harmonic transition-state theory on r²SCAN+rVV10//rev-vdW-DF2 run on reaction NiCp2* + H* → Ni(Cp)* + CpH* on Al-terminated Ni2Al3(10-11) (remark: the same calculation in rev-vdW-DF2 missed its lab check on barriers; may include the slab's own magnetism; the path may rise further; only an estimate, as no saddle converged) finished: log10 of the forward rate constant in s⁻¹ (200 °C, per site at unit coverages) = -5.4, log10 of the forward rate constant in s⁻¹ (300 °C, per site at unit coverages) = -2.1, log10 of the forward rate constant in s⁻¹ (400 °C, per site at unit coverages) = 0.2, log10 of the backward rate constant in s⁻¹ (300 °C, per site at unit coverages) = -28.7
harmonic transition-state theory on RPBE//rev-vdW-DF2 run on the reaction SiH3CH3* → SiH2CH3* + H* on Si-terminated tetragonal MoSi2(112) precovered with 2.4 (CH3)3CN per nm², 1.65 nm² cell (remark: the reactant is unbound in this method, so this means little) finished: log10 of the forward rate constant in s⁻¹ (200 °C) = -7.8, log10 of the forward rate constant in s⁻¹ (300 °C) = -4.6, log10 of the forward rate constant in s⁻¹ (400 °C) = -2.4
harmonic transition-state theory on optB88-vdW//rev-vdW-DF2 run on the reaction SiH2OC(CH3)(CHC(CH3)(O))* → SiHOC(CH3)(CHC(CH3)(O))* + H* on Ir(100) (remark: the same calculation in rev-vdW-DF2 missed its lab check on barriers; the saddle is mainly another motion than the bond's breaking) finished: log10 of the forward rate constant in s⁻¹ (200 °C) = 10.8, log10 of the forward rate constant in s⁻¹ (300 °C) = 11.2, log10 of the forward rate constant in s⁻¹ (400 °C) = 11.5, log10 of the backward rate constant in s⁻¹ (300 °C, per site at unit coverages) = 1.3
harmonic transition-state theory on r²SCAN+rVV10//rev-vdW-DF2 run on the reaction Al(CH3)ClI* → AlClI* + CH3* on Al/Cu-terminated θ-CuAl2(101) (remark: the same calculation in rev-vdW-DF2 missed its lab check on barriers) finished: log10 of the forward rate constant in s⁻¹ (200 °C) = 5.6, log10 of the forward rate constant in s⁻¹ (300 °C) = 6.8, log10 of the forward rate constant in s⁻¹ (400 °C) = 7.6, log10 of the backward rate constant in s⁻¹ (300 °C, per site at unit coverages) = 7.8, log10 of the reaction probability per collision from the gas (300 °C) = 0.0
harmonic transition-state theory on rev-vdW-DF2 run on the reaction Ti(N(CH3)2)2Cl2* → Ti(N(CH3)2)Cl2* + N(CH3)2* on Si-terminated C54-TiSi2(111) precovered with 13.9 H per nm², 1.36 nm² cell (remark: this method missed its lab check on clean surfaces' barriers; the surface itself rearranges; the layer rearranges into a higher form than its reference, and a lower one may exist; may include a further rebuilding of the surface; getting through the layer probably has a higher barrier; may be too fast, as any rise to the separated fragments isn't counted) finished: log10 of the forward rate constant in s⁻¹ (200 °C) = 5.3, log10 of the forward rate constant in s⁻¹ (300 °C) = 5.9, log10 of the forward rate constant in s⁻¹ (400 °C) = 6.3, log10 of the reaction probability per collision from the gas (300 °C, if the layer doesn't block it) = -6.7
harmonic transition-state theory on RPBE//rev-vdW-DF2 run on AlClI3_ads → AlI3_ads + Cl_ads on aluminum-terminated NiAl(100) (remark: an adsorbate has partly split) finished: log10 of the forward rate constant in s⁻¹ (200 °C) = 10.6, log10 of the forward rate constant in s⁻¹ (300 °C) = 10.9, log10 of the forward rate constant in s⁻¹ (400 °C) = 11.2
harmonic transition-state theory on r²SCAN+rVV10//rev-vdW-DF2 run on reaction Al(dmap)(CH3)2* → Al(CH3)2* + dmap* on Al/Cu-terminated η2-CuAl(001) (axes b < c < a), dmap: 1-dimethylamino-2-propoxide (remark: the same calculation in rev-vdW-DF2 missed its lab check on barriers; the barrier may be too low, as DFT didn't follow the whole path) finished: log10 of the forward rate constant in s⁻¹ (200 °C) = 0.6, log10 of the forward rate constant in s⁻¹ (300 °C) = 2.8, log10 of the forward rate constant in s⁻¹ (400 °C) = 4.3, log10 of the backward rate constant in s⁻¹ (300 °C, per site at unit coverages) = 6.0, log10 of the reaction probability per collision from the gas (300 °C) = 0.0
harmonic transition-state theory on RPBE//rev-vdW-DF2 run on reaction Zr(cyclo[C(CH2)CHCHCHCH])* → Zr* + cyclo[C(CH2)CHCHCHCH]* on Al-terminated D023-ZrAl3(110) (remark: a much lower path may exist) finished: log10 of the forward rate constant in s⁻¹ (200 °C) = -15.2, log10 of the forward rate constant in s⁻¹ (300 °C) = -10.3, log10 of the forward rate constant in s⁻¹ (400 °C) = -6.9, log10 of the backward rate constant in s⁻¹ (300 °C, per site at unit coverages) = 6.4
harmonic transition-state theory on RPBE//rev-vdW-DF2 run on reaction HfCpCl3* → HfCl3* + (Cp)* on Si-terminated HfSi(210) (axes b < c < a) (remark: DFT didn't follow the whole path) finished: log10 of the forward rate constant in s⁻¹ (200 °C) = 5.2, log10 of the forward rate constant in s⁻¹ (300 °C) = 6.6, log10 of the forward rate constant in s⁻¹ (400 °C) = 7.6, log10 of the backward rate constant in s⁻¹ (300 °C, per site at unit coverages) = 2.8, log10 of the reaction probability per collision from the gas (300 °C) = -9.0
harmonic transition-state theory on RPBE//rev-vdW-DF2 run on the reaction cyclo[C(CHCH2)CHCHCHCH]* → cyclo[C(CCH2)CHCHCHCH]* + H* on Ru/Si-terminated CsCl-type RuSi(110) precovered with 14.4 Si per nm², 0.97 nm² cell (remark: the surface itself rearranges; the layer rearranges into a higher form than its reference, and a lower one may exist; the barrier may be too high, as the path starts above the reactants' lowest state) finished: log10 of the forward rate constant in s⁻¹ (200 °C) = -4.2, log10 of the forward rate constant in s⁻¹ (300 °C) = -1.0, log10 of the forward rate constant in s⁻¹ (400 °C) = 1.2
harmonic transition-state theory on r²SCAN+rVV10//rev-vdW-DF2 run on *CH3CH2I → *CH3CHI + *H on C2H5*-precovered Ru(0001), 4.9 C2H5* nm⁻², simulation cell of 1.02 nm² in the surface plane (remark: the same calculation in rev-vdW-DF2 missed its lab check on clean surfaces' barriers; the layer has a lower arrangement that the search missed; the barrier may be too high, as the path starts above the reactants' lowest state; the layer rearranges into a higher form than its reference, and a lower one may exist; the search may have missed a lower arrangement of the layer; may be too fast, as any rise to the separated fragments isn't counted; a reactant or product has no intact minimum) finished: log10 of the forward rate constant in s⁻¹ (200 °C) = -2.1, log10 of the forward rate constant in s⁻¹ (300 °C) = 0.4, log10 of the forward rate constant in s⁻¹ (400 °C) = 2.2, log10 of the reaction probability per collision from the gas (300 °C, if the layer doesn't block it) = -7.3
harmonic transition-state theory on rev-vdW-DF2 run on reaction Rh(cod)(Cp)* → Rh(cyclo[CCHCHCHCH])(cod)* + H* on Rh(211) precovered with 7.9 NH per nm², 1.78 nm² cell, cod: 1,5-cyclooctadiene (remark: this method missed its lab check on clean surfaces' barriers; may be too fast, as any rise to the separated fragments isn't counted) finished: log10 of the forward rate constant in s⁻¹ (200 °C) = 3.6, log10 of the forward rate constant in s⁻¹ (300 °C) = 5.2, log10 of the forward rate constant in s⁻¹ (400 °C) = 6.3, log10 of the reaction probability per collision from the gas (300 °C, if the layer doesn't block it) = -4.3
harmonic transition-state theory on RPBE//rev-vdW-DF2 run on the reaction Al(CH3)3F* + WF5* → Al(CH3)2F* + W(CH3)F5* on W(110) (remark: a pose with a barely broken bond is lower; a lower path, on which other bonds change too, may exist; the path's real top is probably higher; a lower minimum lies just before the saddle; only an estimate, as no saddle converged; further bonds break past the saddle) finished: log10 of the forward rate constant in s⁻¹ (200 °C, per site at unit coverages) = 1.2, log10 of the forward rate constant in s⁻¹ (300 °C, per site at unit coverages) = 3.2, log10 of the forward rate constant in s⁻¹ (400 °C, per site at unit coverages) = 4.7
harmonic transition-state theory on RPBE//rev-vdW-DF2 run on surface reaction WO2Cl2(a) → WOCl2(a) + O(a) on the Si termination of tetragonal WSi2(112) in the presence of 12.1 preadsorbed O atoms per nm², simulation cell of 1.24 nm² in the surface plane (remark: the surface itself rearranges; the layer rearranges into a higher form than its reference, and a lower one may exist; an adsorbed state may be short-lived; it may split as it lands; the barrier may be far too high, as the path may not begin at the reactant's lowest pose; may include a further rebuilding of the surface; only an estimate, as no saddle converged; may be too fast, as any rise to the separated fragments isn't counted; the reactant is unbound in this method, so this means little) finished: log10 of the forward rate constant in s⁻¹ (200 °C) = 8.0, log10 of the forward rate constant in s⁻¹ (300 °C) = 8.8, log10 of the forward rate constant in s⁻¹ (400 °C) = 9.4
harmonic transition-state theory on optB88-vdW//rev-vdW-DF2 run on reaction Hf(HN(CH3)2)(N(CH3)2)2(NH2)(Cp)* → Hf(N(CH3)2)2(NH2)(Cp)* + HN(CH3)2* on Hf/N-terminated HfN(100) (remark: the same calculation in rev-vdW-DF2 missed its lab check on barriers; only an estimate, as no saddle converged) finished: log10 of the forward rate constant in s⁻¹ (200 °C) = 11.3, log10 of the forward rate constant in s⁻¹ (300 °C) = 11.7, log10 of the forward rate constant in s⁻¹ (400 °C) = 12.1, log10 of the backward rate constant in s⁻¹ (300 °C, per site at unit coverages) = 4.4
harmonic transition-state theory on optB88-vdW//rev-vdW-DF2 run on surface reaction CH3OH(ads) → CH3O(ads) + H(ads) on Cp-covered Mo(321) (2.4 Cp nm⁻²), simulation cell of 1.67 nm² in the surface plane (remark: the same calculation in rev-vdW-DF2 missed its lab check on clean surfaces' barriers; the layer has a lower arrangement that the search missed) finished: log10 of the forward rate constant in s⁻¹ (200 °C) = 11.7, log10 of the forward rate constant in s⁻¹ (300 °C) = 11.9, log10 of the forward rate constant in s⁻¹ (400 °C) = 12.1, log10 of the backward rate constant in s⁻¹ (300 °C, per site at unit coverages) = -3.1